Simulation summary

InBF$_4$ (indium(I) tetrafluoroborate) in Pnma, (010) face | r2SCAN+rVV10 | surface energy per unit area: 0.19 J/m^2